Simulation summary

With HSE, we obtain for AgIrTi2 (P4/mmm, no. 123) a density of states within about 0.2 eV of the Fermi energy of 0.499 states/eV per atom, a mean carrier speed at the Fermi energy of 2.985 10⁵ m/s, a shear modulus (VRH average) of 68.28 GPa, a modulus of elasticity (Hill average) of 182.7 GPa, a single-crystal elastic constant C11 of 344.1 GPa and a single-crystal elastic constant C12 of 81.09 GPa.

Calculations on Pb5Si3 (Amm2, no. 38) with GGA-PBEsol yield a formation energy from the elements of 0.4 eV/atom.

Calculations on LaYMo2N6 (Pm) (+2.4% uniaxial strain along [001]) with HSE yield a theoretical band gap of 2.2 eV.

Calculations on In2CuAsSe2 (I-4m2, no. 119) (+1.5% (001) biaxial strain) with BEEF-vdW yield a lowest optical-branch frequency at the BZ center (negative for an imaginary mode) of 38.37 cm⁻¹.

Calculations on Pt5SiAs (P4/mmm, no. 123) with MACE-MPA-0 (machine-learned potential) (remark: doubtful: the cell is unstable against strain in DFT) yield a compression modulus of 219 GPa.

Calculations on ZnSiAs2 (zinc silicon arsenide) (R3m, no. 160) with HSE yield a density of states within about 0.2 eV of the Fermi energy of 0.041 states/eV per atom.

With r²SCAN, we obtain for CdNiYSi2 (I-4m2, no. 119) (lattice fixed to that of YNiZnSi2) a density of states within about 0.2 eV of the Fermi energy of 0.214 states/eV per atom.

Calculations on Ni2PdGe4 (R-3m, no. 166) (+3% (0001) biaxial strain) with GAM yield a density of states within about 0.2 eV of the Fermi energy of 0.390 states/eV per atom, an E_strain of 16.32 meV/atom and a mean in-plane stress σ∥ (positive = tensile) of 5.316 GPa.

With GGA-PBEsol, we obtain for Y2SbTe (P4/mmm, no. 123) a Debye temperature from elastic wave velocities of 266.6 K.

With HSE, we obtain for CdZn2MgCa (I-4m2, no. 119) a formation energy from the elements of -0.2 eV/atom.

Calculations on AgCs2Cl7 (I4/mmm, no. 139) with DFT-LDA yield a V/N of 27 A^3/atom.

With HSE06+D3, we obtain for Zr3S2Se4 (R3) (-1% uniaxial strain along [0001]) a theoretical minimum direct band gap of 1.890 eV, an E_strain of 0.246 meV/atom and a uniaxial stress (tension positive) of -0.248 GPa.

Calculations on Ga4NP2As (I-42m, no. 121) (+5.4% [110]/[001] shear strain) with HSE yield a theoretical band gap of 1.3 eV.

Calculations on BaMn2Bi2 (I4/mmm) (at 1 GPa) with BEEF-vdW yield a theoretical band gap of 0.2 eV.

Calculations on AlZn2KS4 (I-42m, no. 121) with GGA-PBEsol yield a shear modulus (VRH average) of 13.25 GPa, a modulus of elasticity (Hill average) of 36.47 GPa, a highest zone-center phonon frequency of the computed cell of 453.4 cm⁻¹, a ν_VRH of 0.376, a speed of sound (longitudinal, polycrystalline) of 4.648 km/s and a polycrystalline shear wave velocity of 2.070 km/s.

Calculations on GaNi2Mg (P4/mmm, no. 123) (lattice fixed to that of MgPt2Ga) with HSE yield a density of states within about 0.2 eV of the Fermi energy of 0.321 states/eV per atom, a degree of spin polarisation around EF of 2.24 % and a largest atomic spin magnetic moment of 0.392 μB.

With DFT-LDA, we obtain for GaV3O6 (R3, no. 146) a net magnetic moment μ of 0.6 μB per atom.

Calculations on NiRuW2 (I4/mmm, no. 139) with GGA-PBEsol yield a formation energy from the elements of 0.0 eV/atom.

With LAK, we obtain for NiFeMn2 (Pmm2, no. 25) (under an applied pressure of 4 GPa) a V/N of 11 A^3/atom.

Calculations on InNbTaC (P-6m2, no. 187) with GGA-PBEsol yield a formation energy from the elements of -0.5 eV/atom.

Calculations on InGaAl4P2As4 (Cm) with r²SCAN yield a static relative permittivity of 11.

Calculations on B8 barium oxide (ε = +2.4% along [1-100], all other strain components zero) with WC yield a theoretical minimum direct band gap of 2.403 eV. Measurements on unstrained BaO (NaCl type, Fm-3m) find a smallest direct gap of 3.98 eV (single crystal, 2 K, direct gap at X point).

With r2SCAN+rVV10, we obtain for Sn3GeO8 (Pmmm) a V/N of 11 A^3/atom.

Calculations on Cu3AuO2 (P2, no. 3) with GGA-PBEsol yield a mh* (harmonic average over directions) of 0.260 m₀, a shear modulus (VRH average) of 5.51 GPa, a modulus of elasticity (Hill average) of 16.29 GPa, a ν_VRH of 0.479 and a speed of sound (longitudinal, polycrystalline) of 3.969 km/s.

With EAM (force field), we obtain for AuNiPd4 (P4/mmm, no. 123) (remark: without LO-TO splitting) a maximum zone-center phonon frequency (no LO-TO splitting) of 233 cm⁻¹.

With SCAN+rVV10, we obtain for In3ScO4Cl2Br2 (Fmm2, no. 42) (remark: doubtful: it includes the strain energy of another functional's geometry) a formation energy from the elements of -2.0 eV/atom.

Calculations on ordered Mg0.25Zn0.75Se0.25S0.25Te0.5 (Pm, no. 6) with MACE-MPA-0 (machine-learned potential) yield a lowest optical-branch frequency at the BZ center (negative for an imaginary mode) of 43.63 cm⁻¹.

Calculations on Hf3ZrH8 (I4/mmm) with GGA-PBEsol yield a compression modulus of 153 GPa.

Calculations on Nb7Ta2 (C2/m, no. 12) (-1% (100) biaxial strain) with HSE yield a V/N of 18 A^3/atom.

Calculations on NiCoHfSi3 (R3m, no. 160) (+1% (0001) biaxial strain) with TM yield a density of states within about 0.2 eV of the Fermi energy of 0.357 states/eV per atom, an E_strain of 2.235 meV/atom and a mean in-plane stress σ∥ (positive = tensile) of 2.663 GPa.

Calculations on Mo3N (P-6m2) with HSE yield a V/N of 13 A^3/atom.

With r2SCAN+rVV10+SOC, we obtain for monoclinic silver carbonate (+2.25% [001]/[010] shear strain) an E_strain of 0.536 meV/atom and a stress in shear of 0.632 GPa.